First-principles data

- reaction Mo((CH3)3CN)2(N(CH3)2)2* + O* → Mo(CH3C(CH2)(CH3)N)((CH3)3CN)(N(CH3)2)2* + OH* on Mo(321) precovered with 7.8 O per nm², supercell area of 1.67 nm²: RPBE//rev-vdW-DF2 (remark: the layer rearranges into a higher form than its reference, and a lower one may exist; the clean surface's cell may differ in width) transition-state destabilisation relative to the clean surface, both energies referenced to the gas (positive = less stable) 1.99 eV
- CH3CH2OH* dissociation into CH3CHOH* + H* on the Ir(111) surface at an acac coverage of 3.1 nm⁻², 1.61 nm² cell, acac: acetylacetonate: RPBE//rev-vdW-DF2 (remark: the layer has a lower arrangement that the search missed; the search may have missed a lower arrangement of the layer; the clean surface's cell may differ in width) transition-state destabilisation relative to the clean surface, both energies referenced to the gas (positive = less stable) 1.45 eV